We ran BEEF-vdW on a substitutional Ta impurity (Ta_Ru) in hexagonal close-packed Ru (sublattice concentration 1/36) (remark: doubtful: it includes the strain energy of another functional's geometry) and found that its substitution energy E_sub is -0.68 eV. When the (001) surface plane of Ge1 La3 S2 [#71] (slab thickness = 12.5 Å) is calculated with rMS-RPBEl (remark: doubtful: it includes the strain energy of another functional's geometry), the surface energy σ is 0.70 J m-2. When O substituting for C (O_C) in C1 Co1 Y1 [#131] (sublattice concentration 1/8) is calculated with rMS-RPBEl (remark: doubtful: it includes the strain energy of another functional's geometry), the substitution energy E_sub is -3.58 eV. When Pd3 Se2 Te2 [#8] is calculated with DFT (PBEsol), the bulk modulus is 94 GPa. We ran r2SCAN meta-GGA on the (110) surface plane of Ga1 Na1 O2 [#122] (slab thickness = 5.5 Å) and found that its ionization energy is 5.77 eV. We ran MS1 on Ti substituting for Ta (Ti_Ta) in Au4 Ta1 [#139] (sublattice concentration 1/5) and found that its D(E) averaged from about 0.4 eV below to about 0.4 eV above EF is 0.478 states/eV per atom. When the (010) surface of Hg3SSe2 [Cc] (12.8 Å film) is calculated with DFT (PBEsol), the surface energy σ is 0.22 J m-2. When a neutral Pb-site vacancy (V_Pb) (next to 4 Se and 2 Te) in ordered MgPbSe1.5Te0.5 [#1] (32-atom supercell, elemental reference states) is calculated with BLYP+D3 (remark: doubtful: it includes the strain energy of another functional's geometry), the E_f is 2.42 eV. When neutral antisite In on the Cu sublattice (In_Cu) in Cu1 In4 Ir1 [#123] (cell size N_atoms = 24) is calculated with SOGGA, the D(E) averaged from about 0.4 eV below to about 0.4 eV above EF is 0.424 states/eV per atom. When CuAu5Ag2In6Sn2 [Fmm2] is calculated with r2SCAN meta-GGA, the calculated electronic band gap is 0.00 eV. When the (010) surface plane of Br1 N3 Pb1 [#62] (slab thickness = 4.2 Å) is calculated with r2SCAN+rVV10, the ionization energy is 6.56 eV. We ran EAM (force field) on Co2 Ni2 Ta1 Zr7 [#35] and found that its cell volume per atom is 17.6 Å3/atom. When Cd substituting for Cu (Cd_Cu) in Ba1 Cu1 La1 O4 [#107] (sublattice concentration 1/5) is calculated with DFT (PBEsol), the substitution energy E_sub is 0.30 eV. When a (100) slab of Co4 Ge6 Ti1 (around 9 Å in thickness, indices relative to the ordered structure's axes, outermost Co exchanged for Pd) is calculated with r2SCAN meta-GGA, the electron work function is 4.64 eV. We ran WC on Ru4IrNi2 [P3m1] and found that its D(E) averaged from about 0.4 eV below to about 0.4 eV above EF is 1.148 states/eV per atom. When Ca2Pd4Ga3Si [P-4m2] is calculated with TM, the D(E) averaged from about 0.4 eV below to about 0.4 eV above EF is 0.433 states/eV per atom. We ran PET-OMat-S (machine-learned potential) on neutral antisite Ni on the Co sublattice (Ni_Co) (next to 6 Co and 6 Ni) in Co7 Ni2 [#162] (27-atom supercell, Ni-rich conditions) and found that its E_f is -0.01 eV. When a neutral Ni interstitial in Ni3Cu3S8 [R-3m] (28-atom cell, from the pure elements) is calculated with DFT-LDA (remark: doubtful: it includes the strain energy of another functional's geometry), the E_f is -0.52 eV. We ran PBEsol+DMFT on Co5Ag3 [Cmmm] and found that its calculated electronic band gap is 0.00 eV. When ordered Cu2ZnSiS3Te0.5Se0.5 [#6] is calculated with DFT (PBEsol), the directional harmonic mean hole mass ⟨1/mh*⟩⁻¹ is 0.357 mₑ and the mixing energy relative to Cu2ZnSiS3Te and Cu2ZnSiS3Se in the Cc structure is -0.147 meV/atom. When the (11-20) surface plane of ordered AlP0.6As0.2Sb0.2 [#160] (slab thickness = 8.0 Å) is calculated with DFT-LDA, the ionization energy is 5.39 eV. When ordered Zr0.5Ti0.5Se2 [#10] is calculated with optPBE-vdW, the D(E) averaged from about 0.4 eV below to about 0.4 eV above EF is 0.280 states/eV per atom. When a (010) slab of Ga1 Ni2 P1 (around 8 Å in thickness, indices relative to the ordered structure's axes, outermost P exchanged for As) is calculated with HISS+SOC, the electron work function is 4.98 eV. When ordered Ta0.5Nb2.5Co2Cu [#139] is calculated with MACE-MPA-0 (machine-learned potential), the bulk modulus is 163 GPa. When Zn substituting for Co (Zn_Co) in As1 Co2 P1 Sr1 [#107] (sublattice concentration 1/10) is calculated with DFT (PBEsol), the substitution energy E_sub is 1.22 eV. When Ag substituting for Mo (Ag_Mo) (site 2 of 3) in C7 Mo3 Nb2 W2 [#156] (16.7% Ag substitution) is calculated with SG4, the D(E) averaged from about 0.4 eV below to about 0.4 eV above EF is 0.363 states/eV per atom. When Co3 Fe1 N1 [#166] is calculated with DFT (PBEsol), the D(E) averaged from about 0.4 eV below to about 0.4 eV above EF is 0.903 states/eV per atom, the spin polarization around the Fermi energy is -65.15 % and the maximum local spin moment is 3.035 μ_B. We ran HISS+SOC on NiNb2S4TeSe [P-1] (remark: doubtful: it includes the strain energy of another functional's geometry) and found that its mixing energy relative to NiNb2S4Se2 and NiNb2S4Te2 in the C2/m structure is -0.495 meV/atom. We ran HSE06+D3(BJ) on Br4 K1 O1 Os1 [#12] (remark: doubtful: it includes the strain energy of another functional's geometry) and found that its formation enthalpy is -0.98 eV per atom. When an atomically thin sheet of Bi1 Si1 Te3 [#148] (2-layer) is calculated with HSE06+D3, the cleavage energy Ecl is 0.21 J m-2. When Pd substituting for In in delafossite AgInO2 [R-3m] (1 in 7) is calculated with r2SCAN meta-GGA, the net μ_spin per cell is 0.926 μ_B and the maximum local spin moment is 0.583 μ_B. When the (11-20) surface of MgCd3STe3 [R3m] (11.2 Å film) is calculated with HISS, the calculated electronic band gap is 2.58 eV.